Computed values

Q: What does rMS-RPBEl give for NbMo2Si6 in C222, No. 21 (+2% biaxial strain in the (001) plane, other dimensions held)?
A: The density of states N(E) averaged over approximately EF ± 0.2 eV is 0.281 states/eV per atom.

Q: What does DFT (PBEsol) give for TiNb in Fd-3m?
A: The density of states N(E) averaged over approximately EF ± 0.2 eV is 1.938 states/eV per atom and the average Fermi velocity is 3.378 10⁵ m/s.

Q: What does HSE06 hybrid DFT give for Zr2BiSb in R3m, No. 160 (-0.75% uniaxial strain along [0001])?
A: The density of states N(E) averaged over approximately EF ± 0.2 eV is 0.188 states/eV per atom, the average Fermi velocity is 3.184 10⁵ m/s, the elastic strain energy is 0.347 meV per atom and the uniaxial tensile stress (negative in compression) is -0.570 GPa.

Task: estimate the HSEsol+SOC result for SrMgAu2Si2 in P-3m1, No. 164.
Answer: density of states N(E) averaged over approximately EF ± 0.2 eV 0.273 states/eV per atom

Q: What does r²SCAN-L give for Sc2SeS in P6_3/mmc, No. 194?
A: The density of states N(E) averaged over approximately EF ± 0.2 eV is 0.404 states/eV per atom.

Task: estimate the r2SCAN meta-GGA result for NbPdGa in P-6m2, No. 187.
Answer: density of states N(E) averaged over approximately EF ± 0.2 eV 0.635 states/eV per atom, average Fermi velocity 2.595 10⁵ m/s, isotropically averaged Drude plasma energy 2.701 eV, ωp (basal plane) 2.263 eV, Drude ħω_p (c-axis component) 3.411 eV and direction-averaged resistivity scaling figure of merit (ρ0λ) 18.35 10⁻¹⁶ Ω m²

Q: What does DFT (PBEsol) give for SrGa2Si2 in P-3m1, No. 164?
A: The density of states N(E) averaged over approximately EF ± 0.2 eV is 0.204 states/eV per atom, the Drude ħω_p (c-axis component) is 2.488 eV, the direction-averaged resistivity scaling figure of merit (ρ0λ) is 34.50 10⁻¹⁶ Ω m², the basal-plane ρλ is 30.23 10⁻¹⁶ Ω m² and the bulk resistivity × MFP, c direction is 48.07 10⁻¹⁶ Ω m².

Q: What does vdW-DF3-opt2 give for Pb2HgSSe2 in Imm2, No. 44?
A: The density of states N(E) averaged over approximately EF ± 0.2 eV is 0.147 states/eV per atom.